{"formula": "vacuum-separated ZrO2 (100) slab containing 6 cation layers and constructed from the monoclinic structure (space group P21/c)", "case": "O adatoms bound as peroxide, 2 per 28 Å² on each surface", "xc": "r2SCAN+rVV10", "remark": "not checked against measurements; the k-mesh can miss a band edge", "E_ea relative to the bulk conduction-band edge (mean of both sides) [eV]": 4.98}